Calculated properties

DFT (PBEsol) gives CsNa2VSe4 in I-42m an elastic stiffness c33 of 26.25 GPa, an elastic stiffness c44 of 3.88 GPa, a Voigt-Reuss-Hill Poisson ratio ν$_{VRH}$ of 0.369, an isotropic aggregate V$_{P}$ of 2.741 km s⁻¹, a transverse wave speed c$_{T}$ in a polycrystalline solid of 1.248 km s⁻¹ and a Debye temperature Θ$_{D}$ from the average sound velocity of 133.5 K.
HSE06 hybrid DFT predicts that Sc2FeAl4Ga2 in I4/mmm (on the lattice of Sc2FeAl4Si2) has an elastic stiffness c33 of 221.3 GPa, an elastic stiffness c44 of 40.65 GPa, a Voigt-Reuss-Hill Poisson ratio ν$_{VRH}$ of 0.276, an isotropic aggregate V$_{P}$ of 6.614 km s⁻¹, a transverse wave speed c$_{T}$ in a polycrystalline solid of 3.676 km s⁻¹ and a Debye temperature Θ$_{D}$ from the average sound velocity of 479.5 K.
optB88-vdW predicts that HgCl2 in R-3m (on the lattice of CdCl2) has an elastic stiffness c33 of 35.85 GPa, an elastic stiffness c44 of 7.36 GPa and a Voigt-Reuss-Hill Poisson ratio ν$_{VRH}$ of 0.349.
DFT (PBEsol) gives CoIr$_{8}$ in I4/mmm, tetragonal an elastic stiffness c33 of 619.3 GPa, an elastic stiffness c44 of 268.4 GPa, a Voigt-Reuss-Hill Poisson ratio ν$_{VRH}$ of 0.245, an isotropic aggregate V$_{P}$ of 5.622 km s⁻¹, a transverse wave speed c$_{T}$ in a polycrystalline solid of 3.266 km s⁻¹ and a Debye temperature Θ$_{D}$ from the average sound velocity of 451.3 K.
r2SCAN meta-GGA predicts that AlCdRh$_{4}$Sc$_{2}$ in P4/mmm, tetragonal has an elastic stiffness c33 of 255.7 GPa, an elastic stiffness c44 of 82.83 GPa, a Voigt-Reuss-Hill Poisson ratio ν$_{VRH}$ of 0.301, an isotropic aggregate V$_{P}$ of 5.592 km s⁻¹, a transverse wave speed c$_{T}$ in a polycrystalline solid of 2.985 km s⁻¹ and a Debye temperature Θ$_{D}$ from the average sound velocity of 397.9 K.
BEEF-vdW predicts that AgSc$_{2}$CSn in P4/mmm, tetragonal has an elastic stiffness c33 of 147.9 GPa, an elastic stiffness c44 of 42.59 GPa, a Voigt-Reuss-Hill Poisson ratio ν$_{VRH}$ of 0.255, an isotropic aggregate V$_{P}$ of 5.225 km s⁻¹, a transverse wave speed c$_{T}$ in a polycrystalline solid of 2.995 km s⁻¹ and a Debye temperature Θ$_{D}$ from the average sound velocity of 375.0 K.
r2SCAN meta-GGA predicts that AlZrHf in P6$_{3}$/mmc, hexagonal has an elastic stiffness c33 of 202.6 GPa, an elastic stiffness c44 of 68.03 GPa, a Voigt-Reuss-Hill Poisson ratio ν$_{VRH}$ of 0.264, an isotropic aggregate V$_{P}$ of 4.911 km s⁻¹, a transverse wave speed c$_{T}$ in a polycrystalline solid of 2.780 km s⁻¹ and a Debye temperature Θ$_{D}$ from the average sound velocity of 338.2 K.
DFT (PBEsol) predicts that Cr$_{4}$W$_{4}$Ta in I4/mmm, tetragonal has an elastic stiffness c33 of 489.1 GPa, an elastic stiffness c44 of 104.1 GPa, a Voigt-Reuss-Hill Poisson ratio ν$_{VRH}$ of 0.314, an isotropic aggregate V$_{P}$ of 5.496 km s⁻¹, a transverse wave speed c$_{T}$ in a polycrystalline solid of 2.863 km s⁻¹ and a Debye temperature Θ$_{D}$ from the average sound velocity of 395.9 K.
DFT (PBEsol) gives MgPb$_{4}$SeTe$_{4}$ in I4/mmm, tetragonal an elastic stiffness c33 of 120.6 GPa, an elastic stiffness c44 of 13.95 GPa, a median energy of optical transitions of 2.095 eV, a Voigt-Reuss-Hill Poisson ratio ν$_{VRH}$ of 0.255, an isotropic aggregate V$_{P}$ of 3.211 km s⁻¹ and a transverse wave speed c$_{T}$ in a polycrystalline solid of 1.840 km s⁻¹.
DFT (PBEsol) predicts that Tl$_{2}$S (thallium(I) sulfide) in P$\bar{3}$m1, trigonal (using the Tl$_{2}$Se cell parameters) has an elastic stiffness c33 of 14.67 GPa, an elastic stiffness c44 of 14.69 GPa, a Voigt-Reuss-Hill Poisson ratio ν$_{VRH}$ of 0.256, an isotropic aggregate V$_{P}$ of 1.888 km s⁻¹, a transverse wave speed c$_{T}$ in a polycrystalline solid of 1.081 km s⁻¹ and a Debye temperature Θ$_{D}$ from the average sound velocity of 114.0 K.
HSE06 hybrid DFT predicts that InLaSeTe in R3m, rhombohedral has an elastic stiffness c33 of 39.68 GPa, an elastic stiffness c44 of 17.78 GPa, a Voigt-Reuss-Hill Poisson ratio ν$_{VRH}$ of 0.252, an isotropic aggregate V$_{P}$ of 3.002 km s⁻¹, a transverse wave speed c$_{T}$ in a polycrystalline solid of 1.728 km s⁻¹ and a Debye temperature Θ$_{D}$ from the average sound velocity of 174.9 K.
r2SCAN meta-GGA predicts that Ti7Sn in I4/mmm (on the lattice of V7Sn) has an elastic stiffness c33 of 263.6 GPa, an elastic stiffness c44 of 76.12 GPa, a Voigt-Reuss-Hill Poisson ratio ν$_{VRH}$ of 0.418, an isotropic aggregate V$_{P}$ of 5.737 km s⁻¹, a transverse wave speed c$_{T}$ in a polycrystalline solid of 2.156 km s⁻¹ and a Debye temperature Θ$_{D}$ from the average sound velocity of 300.7 K.